When Zr$_2$Cr$_{15}$Zn$_{47}$N$_{64}$ [Cm] (compare: mixture) is calculated with LDA, the theoretical Kohn–Sham gap in the local-density approximation (LDA) is 1.00 eV.
We ran LDA on SnCa$_8$Ba$_7$O$_{16}$ [Pmn2$_1$] (compare: mixture) and found that its theoretical Kohn–Sham gap in the local-density approximation (LDA) is 2.17 eV.
When Al$_5$Nb$_2$Zr$_2$Mg [R$\bar{3}$m] (compare: mixture) is calculated with LDA, the theoretical Kohn–Sham gap in the local-density approximation (LDA) is 0.00 eV.
When Ca6PtGa2 [P-62m] (compare: mixture) is calculated with LDA, the theoretical Kohn–Sham gap in the local-density approximation (LDA) is 0.00 eV.